DFT results

PBE gives cubic ZrRu3C (Pm-3m, no. 221) (at a pressure of 2 GPa) an electronic density of states near the Fermi level (within about 0.2 eV) of 0.290 states/eV per atom. LDA (VWN) predicts that rock-salt VC (Fm-3m) has an electronic density of states near the Fermi level (within about 0.2 eV) of 0.566 states/eV per atom and an average Fermi velocity of 4.663 10⁵ m/s. GW (G0W0 from PBE) gives lithium niobate-type zinc metagermanate a calculated E_g of 3.51 eV. In experiments on CsH (Fm-3m), the refractive index is 1.28 (at 589 nm). PBE gives rock-salt CsH (Fm-3m) a relative permittivity ε_r (electronic contribution, averaged over directions) of 3.024, a direction-averaged n(0) of 1.739 and a birefringence (n_e − n_o) of 0.000.